Within DFT (PBEsol), LaMnTiSi<sub>2</sub> in I-4m2 is found to have an energy of formation of -0.63 eV per atom.
Ta4ReSe10 in Cm was studied in HSE06+D3(BJ), where its density of states within about 0.4 eV of the Fermi level equals 0.308 states/eV per atom.
PbCrF<sub>6</sub> in R-3 was studied in r2SCAN meta-GGA (remark: doubtful: it includes the strain energy of another functional's geometry), where its energy of formation equals -2.66 eV per atom.
sulfurous dichloride in P2<sub>1</sub>/c (4 GPa) was studied in HSE06+D3 (remark: doubtful), where its mean electron mass equals 1.54 electron masses.
Ca<sub>2</sub>MnBr<sub>6</sub> in R-3 was studied in r2SCAN+rVV10, where its volume equals 30.3 Å³ per atom.
Within HLE16, LiBaOH in P4/nmm is found to have a mean electron mass of 0.66 electron masses.
Within mBJ, ZnHfSe<sub>3</sub> in R-3 (6 GPa) is found to have a hole mass (harmonic mean over directions) of 0.465 m_e.
Within PET-OMat-S (machine-learned potential), Pt<sub>2</sub>NiCu<sub>3</sub> in C2/m is found to have a volume of 13.0 Å³ per atom.
Sn<sub>2</sub>ZnSSe<sub>2</sub> in Cmc2<sub>1</sub> was studied in DFT (PBEsol), where its computed smallest direct gap equals 0.847 eV.
Ag<sub>2</sub>TeCl<sub>6</sub> in R-3 (under biaxial strain of +0.5% in the (11-20) plane) was studied in HSE06+D3(BJ), where its computed band gap equals 3.48 eV.
caesium hexafluoronickelate(IV) in Fm-3m was studied in DFT (PBEsol) (remark: without LO-TO splitting), where its top optical phonon equals 625 cm⁻¹.
Within SevenNet-0 (machine-learned potential), Ti<sub>3</sub>Pt<sub>2</sub>Ni in P2<sub>1</sub>/m is found to have a volume of 15.4 Å³ per atom.